{"formula": "CdZnO2", "sg": "P3m1", "case": "+2% biaxial strain in the (0001) plane, other dimensions held", "xc": "PET-OMat-S (machine-learned potential)", "lowest zone-center optical phonon frequency (negative if imaginary) [1/cm]": 78.45}
{"formula": "HfMoN₂", "sg": "No. 123", "xc": "WC", "remark": "doubtful: it includes the strain energy of another functional's geometry", "E_f [eV/atom]": -1.06}
{"formula": "SiGe", "sg": "No. 166", "xc": "HSE03", "calculated lowest direct band-gap energy E_dir [eV]": 0.934}
{"formula": "InAlN₂", "sg": "No. 31", "xc": "PBE+D2", "calculated E_gap [eV]": 1.13, "lab value": "Al0.5In0.5N (alloy, wurtzite, P63mc): optical gap = 2.56 eV (film, sputtered on sapphire, degenerate n-type 10^20-10^21 cm-3, Burstein-Moss shifted)"}
{"formula": "IrCo3Si4", "sg": "R3", "case": "+2% uniaxial strain along [0001]", "xc": "PBE", "V/N [Å³/atom]": 11.7}
{"formula": "Na2CuP", "sg": "Cmcm", "case": "+2.4% uniaxial strain along [100]", "xc": "PBEsol", "maximum first-shell bond length around sodium [Å]": 3.323, "avg. transverse strain εT [%]": -0.210}
{"formula": "VCl₃ (vanadium(III) chloride)", "case": "sheet, +2.4% biaxial strain in its plane", "xc": "LDA", "D(E) averaged from about 0.2 eV below to about 0.2 eV above EF [states/eV per atom]": 0.867, "electron spin polarization in an energy window around EF [%]": 100, "largest local magnetic moment (spin contribution) [Bohr magnetons]": 1.739}
{"formula": "In₃Cu₅O₄", "sg": "No. 5", "xc": "LAK", "remark": "doubtful: it includes the strain energy of another functional's geometry", "E_f [eV/atom]": -0.64}